r²SCAN gives SiGe3N4O2 (P1) a formation energy of -0.91 eV/atom.
MACE-MPA-0 (machine-learned potential) predicts that CsH₂Na (R3m) has a formation energy of -0.13 eV/atom.
PBEsol predicts that La₃Sn₂Zn₂ (Immm) has a formation energy of -0.63 eV/atom.
PBEsol gives PdPt₈ (I4/mmm) a formation energy of -0.01 eV/atom.
r²SCAN predicts that Zr2NiP (Amm2) has a formation energy of -1.07 eV/atom.
WC gives LiK2BiBr6 (R3) a formation energy of -1.54 eV/atom.
TM predicts that Ag2TeBr6 (R-3) (remark: doubtful: it includes the strain energy of another functional's geometry) has a formation energy of -0.50 eV/atom.
HSE06 predicts that In2Ga3P3Te3 (Pmm2) (remark: doubtful: it includes the strain energy of another functional's geometry) has a formation energy of -0.39 eV/atom.
HSE06 gives Be2CdZnTe4 (P3m1) a formation energy of -0.47 eV/atom.
LDA predicts that ZrCdGa2 (P4/mmm) has a formation energy of -0.47 eV/atom.
HSE06 predicts that InLiNbRh (F4̄3m) has a formation energy of -0.52 eV/atom.
HSE06 predicts that Al₃Pt₄Ti (P4/mmm) has a formation energy of -1.10 eV/atom.
SevenNet-l3i5 (machine-learned potential) gives Al₂GeSnSr₃ (Imm2) a formation energy of -0.50 eV/atom.
HSE06 gives GaIrRhSc (F4̄3m) a formation energy of -1.13 eV/atom.
PET-OMAD-S (machine-learned potential) predicts that In3AlAs2Sb2 (Pmm2) has a formation energy of -0.15 eV/atom.
HSE06 gives BaPtTe (P6₃/mmc) (remark: doubtful: it includes the strain energy of another functional's geometry) a formation energy of -1.36 eV/atom.
PBEsol predicts that CaF₆Fe (R3̄) has a formation energy of -2.67 eV/atom.
r²SCAN gives B₃InP₄ (P4̄m2) a formation energy of -0.18 eV/atom.
PBEsol+D3(BJ) gives cesium hexafluoroiodate(V) (CsIF₆) (R3̄m) a formation energy of -2.04 eV/atom.
r²SCAN predicts that InGa2Al2P5 (Cm) has a formation energy of -0.57 eV/atom.
MACE-MPA-0 (machine-learned potential) gives MoRh₂W (Pmm2) a formation energy of -0.19 eV/atom.
MACE-MPA-0 (machine-learned potential) predicts that In2ZnSiN4 (Pm) has a formation energy of -0.24 eV/atom.
LDA predicts that CsSnBr3 (I4/mcm) has a formation energy of -1.63 eV/atom.
rev-vdW-DF2 gives stannous oxalate (SnC₂O₄) (C2/c) (remark: doubtful: it includes the strain energy of another functional's geometry) a formation energy of -1.30 eV/atom.